Crystal, Space group, Case, Method, Remark, Result
monoclinic Ga2O3, -, "chlorine dopant on an oxygen site adjacent to a zinc dopant on a gallium site (Cl_O–Zn_Ga), charge +1, spin 1/2, on the Ga site with 4 O at a mean 1.84 Å and the O site with 3 Ga at a mean 1.91 Å, about C1 symmetry, nucleus: O with 2 Ga at 1.90 to 2.01 Å and 1 Zn at 1.93 Å, with the most spin", hybrid DFT (HSE06), -, ¹⁷O A-tensor eigenvalue of smallest magnitude 28.0 MHz; ¹⁷O HFC principal value A_ii (second largest in magnitude) 28.5 MHz; largest-magnitude principal value of the ¹⁷O hyperfine tensor -275 MHz; core-polarization contribution to the ¹⁷O isotropic hyperfine coupling constant 87.0 MHz
"a-Si2N2O with 1.7 NH2/nm², 3.4 OH/nm² and 3.4 NH/nm²", -, "Al atom (bonded to 2 C and Cl, and to O of the surface) of intact adsorbed AlMe2Cl, coverage 0.85 per nm²", r²SCAN ΔSCF on r²SCAN+rVV10 geometries, "not checked against measurements; one small patch, and a learned potential made the glass; the surface is metastable, as it has a lower form", Al 2p3/2 core-level shift (CLS) referenced to Al coordinated by 2 C and Cl in the free AlMe2Cl molecule -2.01 eV; ground-state (initial-state) contribution to the Al 2p3/2 CLS relative to Al bonded to 2 C and Cl in gas-phase AlMe2Cl -0.95 eV; final-state (screening) contribution to the Al 2p3/2 core-level shift relative to Al bonded to 2 C and Cl in gaseous AlMe2Cl -1.06 eV
amorphous gallium-zinc oxide (1:1 Ga:Zn), -, "O atom (bonded to 2 Ga and 1 Zn; 2.84 Å from the defect) at interstitial H (charge -1; as a hydroxyl; nearest metals Zn at 2.2 Å, Zn at 2.4 Å, Ga at 2.5 Å, Ga at 3.0 Å and Ga at 3.0 Å)", LAK on r²SCAN geometries, such values missed their lab check; a learned potential made the glass; metals trap two of the electrons; includes a lasting rearrangement of the glass, ¹⁷O NMR quadrupolar coupling parameter C_Q 5.24 MHz
clean Au(111) single-crystal surface, -, "ordered monolayer of the phosphonic acid C12H24F3O3P (R-PO(OH)2 → RPO3H* + ½ H2, R = 12,12,12-trifluorododecyl), 3.43 molecules per nm², 1 per cell", r²SCAN+rVV10 on rev-vdW-DF2 geometries, this kind of calculation missed its lab check; such changes were mostly too negative; without the herringbone reconstruction, work-function modification Δϕ due to the coating 0.07 eV
cubic ZnS, -, "nitrogen dopant on a sulfur site (N_S), charge -1, atom: S with 4 Zn at 2.32 to 2.42 Å, 3.7 Å from the defect", HSE06 ΔSCF on r²SCAN geometries, "such values missed their lab check, which had only other elements", S 2p XPS chemical shift relative to the defect-free host -0.48 eV
"Sr- and W-codoped o-ZrO2 (Pca2₁), Sr at 6.25% and W at 6.25% of the cation sublattice", -, "stress-free, one quasi-random Zr28Sr2W2O64 cell", DFT (r2SCAN), -, mean static relative permittivity at constant strain 31.3; static relative permittivity ε_r along the long axis a at constant strain 23.4; b-axis static k value at fixed strain 33.8; clamped static relative permittivity along the polar axis c 36.7
short-circuited RuAl(110)/Hf0.5Zr0.5O2(001)/RuAl(110) capacitor with a ferroelectric Pca2_1 film, -, "8 cation planes thick, ordered alloy, CsCl-type RuAl strained to fit the film, abrupt single-domain model, polarization counted from cubic fluorite, with 1 O added for each outermost cation at its top interface, at the top electrode", r²SCAN+rVV10, this method missed its lab check; an electrode reconstructed; includes any change in the interface's bonding, change in the interfacial barrier E_C − E_F on ferroelectric switching (P away from minus toward the electrode) 0.16 eV; effective charge-screening length l_eff 0.013 angstrom
an α-In2Se3-type monolayer of Al2O3, -, "in a form that is polar, but stacked as AbBaC, on its own relaxed lattice", r²SCAN+rVV10, not checked against measurements, E − E_polar 6.41 meV per 5-atom cell
gaseous MoOCl, -, name: chlorooxomolybdenum, G0W0@ωB97X-D3(BJ)//ωB97X-D3(BJ), not checked against measurements, "BE of occupied level 7 (levels counted from the highest, degeneracies grouped) 12.7 eV; BE of occupied level 8 (levels counted from the highest, degeneracies grouped) 13.7 eV; BE of occupied level 9 (levels counted from the highest, degeneracies grouped) 13.9 eV; BE of occupied level 10 (levels counted from the highest, degeneracies grouped) 14.1 eV; BE of occupied level 11 (levels counted from the highest, degeneracies grouped) 14.6 eV; BE of occupied level 12 (levels counted from the highest, degeneracies grouped) 24.6 eV"
wurtzite ZnO, -, "copper dopant on a zinc site adjacent to a hydrogen interstitial (Cu_Zn–H_i), net spin 1 μB at charge +1 and 0 μB at charge 0", HISS, this method missed its lab check, (0/+1) thermodynamic transition level above the valence band edge 2.17 eV; donor ionization energy (0/+1) 1.30 eV
"SiO2(101) (α-cristobalite, 4.9 single silanols/nm²)", -, "reaction O-InMe2* + H2Se → O-InMe(SeH)* + CH4 (co-reactant's ligand exchange; following O-H* + InMe3 → O-InMe2* + CH4; the grafted In is bonded to one O and one OH of the surface), 1.63 nm² cell", transition-state theory on RPBE//r²SCAN+rVV10, r2SCAN+rVV10 missed its lab check on barriers, log10 of the pseudo-first-order rate constant (s⁻¹) for reaction of a free site with the gas at 1 Torr and 100 °C -8.3; log10 of the pseudo-first-order rate constant (s⁻¹) for reaction of a free site with the gas at 1 Torr and 200 °C -6.1; log10 of the pseudo-first-order rate constant (s⁻¹) for reaction of a free site with the gas at 1 Torr and 300 °C -4.7; log10 of the pseudo-first-order rate constant (s⁻¹) for reaction of a free site with the gas at 1 Torr and 400 °C -3.7
(101) twin-boundary diffusion of the O vacancy in monoclinic HfO2, -, charge 0, DD-PBE0, the same calculation in r2SCAN missed its lab check; not relaxed in its magnetic state, defect segregation energy with respect to bulk HfO2 (negative = bound) -0.82 eV
N out-diffusion at the Si-terminated hex-MoSi2(10-11) surface, -, "the most weakly bound atom of an adsorbed layer of 5.6 N atoms/nm² (4 per cell), with the others left on the surface, from its most stable site up to 2.15 Å deep to that on the surface", RPBE on rescaled rev-vdW-DF2 geometries, "not checked against measurements; the layer reconstructs the surface, and other reconstructions may be lower; metastable, as a structure with another adatom moved lies lower; a whole plane shifted sideways, so it may depend on the slab's size; a lower route may have been missed; the saddle leads to a state with another adatom moved; not the effective barrier, as the route passes a lower minimum that would trap the atom", "energy of the saddle point relative to the starting site, without zero-point energy 0.36 eV"
InGaZnO4 in the amorphous state, -, "reaction In-O + H2S → In-SH + H-O of one molecule with one In-O bond, at one 2.19 Å bond picked as typical, with the attacked In bonded to 6 O, and the leaving O to 4 In at angles of 108°, 112° and 139° to the bond", PBE0-D3(BJ) on r²SCAN+rVV10 geometries, the same calculation in r2SCAN+rVV10 missed its lab check on reaction energies; a learned potential made the glass; other bonds change too; the search is unsure in glasses with a metal; the attacked bond doesn't fully break, E(product) − E(empty glass) − E(free molecule) 1.89 eV
"substrate-free Hf0.5Zr0.5O2 film 6 cation layers thick, cut parallel to the (001) plane of the monoclinic P21/c crystal", -, "Hf and Zr in alternate planes, 2×1 cell, bare, doped with 2 Sm for Hf and 1 O vacancy per 53 Å² cell, dopants in the middle layers", one-shot HSE06 on r²SCAN+rVV10 orbitals and geometries, not checked against measurements; includes a rearrangement of a face, "energy of solution of Sm from cubic bixbyite Sm2O3, releasing monoclinic HfO2 0.557 eV per Sm"
substitutional C at the Si site near the interface between SiO2 and the polar faces of 4H-SiC, -, "1.3 Å into the amorphous SiO2 from interface 2, the C face, (000-1), of 4H-SiC against SiO2, at a site bonded to 4 O", DFT (r2SCAN), one site in one model; a metastable level in HSE06; includes a wider rearrangement of the stack; involves a charge that breaks a bond of the interface's own; the same calculation in HSE06 missed its lab check, -1/-2 trap level above the valence band edge of 4H-SiC 2.01 eV
"bond-breaking step CH3CH2I* → CH3CHI* + H* on oxygen-precovered molybdenum (110), 10.7 O nm⁻²", -, 1.12 nm² cell, harmonic transition-state theory on rev-vdW-DF2, "this method missed its lab check on clean surfaces' barriers; the layer has a lower arrangement that the search missed; the layer rearranges into a higher form than its reference, and a lower one may exist; any barrier to entering the layer is left out; further bonds break past the saddle", "log₁₀ of the reaction probability per gas-surface collision at 300 °C, without blocking by the layer -2.8"
ZrSi2, "Cmcm, No. 63", "Ta_i migration, axes c < a < b", DFT (r2SCAN), not checked against measurements, E_m along [100] 2.11 eV; barrier to migration parallel to the (010) plane 2.23 eV; upper bound on the migration barrier for three-dimensional diffusion 5.24 eV; dissolution energy of Ta at the rate-limiting saddle point (reference: bulk tantalum) 4.72 eV
ScF3(100) at its sixfold site, -, "ligand transfer F* + SiCl4 → Cl* + SiFCl3, which hands Cl to a top Sc atom (originally bonded to 6 F), 1.62 nm² cell", r²SCAN+rVV10, -, new chlorine–scandium bond length in the product 2.51 angstrom
amorphous InGaZnO_x (In/Ga/Zn molar ratio 1/1/2), -, "In atom (bonded to 6 O; 3.40 Å from the defect) at interstitial H (charge -1; as a hydroxyl; nearest metals Zn at 2.4 Å, In at 2.6 Å, In at 2.7 Å, Ga at 2.9 Å and Zn at 2.9 Å)", DFT (r2SCAN), "not checked against measurements; a learned potential made the glass; it may ionize in a larger cell; metals trap two of the electrons, and in HSE06 such forms are almost never as stable as charge +1; includes a lasting rearrangement of the glass; without the cell's charged background, about 0.2 eV higher per unit of positive charge; with the core hole its sign may differ", initial-state contribution to the In 1s binding energy shift from the average over In atoms in the defect-free film 0.02 eV; defect-induced initial-state shift in the In 1s binding energy of the same atom -0.14 eV
"TiSi2(001) (Strukturbericht C54, clean surface)", -, "N atom (bonded to C and Ta) of intact adsorbed Ta(NtBu)(NEt2)3, coverage 0.64 per nm²", RPBE ΔSCF on r²SCAN+rVV10 geometries, "its lab check passed, but had no case like this; the thin slab distorts; the surface is metastable, as it has a lower form; partly dissociated, with a bond stretched by over 18%; at best metastable, as a reacted form is lower; a bond of the surface opens", BE(N 1s) relative to the Fermi edge with single-line experimental calibration 396.89 eV
Mo-site-doped 2H-MoSe2 (P63/mmc) with an atomic ratio Os/(Mo + Os) of 4.17% (6.7×10²⁰ cm⁻³), -, "bulk layered crystal, periodic array of neutral dopants, at the undoped r2SCAN+rVV10 lattice, site symmetry mm2, no spin-orbit coupling", HSE06 on r²SCAN+rVV10 geometries, "not checked against measurements; another form is close in energy, and other methods may prefer it", energy shift upon doping of the lowest component of the split valence band maximum -0.080 eV; spectral weight of the lowest VBM-derived level 86 %; ΔE on doping of the 2nd-lowest split VBM level 0.202 eV; second-lowest-sublevel spectral weight of the split valence band edge E_v 11 %
HfO2 on Si(001), -, O atom (bonded to 2 Si at 1.68 to 1.69 Å and 1 Hf at 2.72 Å; 4.3 Å from the defect's centre; 0.4 Å into the amorphous HfO2 from the interface) at a Si dangling bond (backed by three Si) with N in place of the Si (charge 0; 1.0 Å into the Si from the interface) in a stack, r²SCAN ΔSCF on HSE06 geometries, atoms' shifts narrowly missed their lab check; one small model of the interface, O 1s binding energy shift relative to the average inside the defect-free amorphous HfO2 1.37 eV
amorphous In-Ga-Zn oxide (In:Ga:Zn = 3:2:1), -, "O atom (bonded to 4 In at 2.09 to 2.36 Å), defect-free, quenched sample 5", r²SCAN with semicore states, such values missed their lab check; a learned potential made the glass, ¹⁷O NMR quadrupolar coupling parameter C_Q 1.31 MHz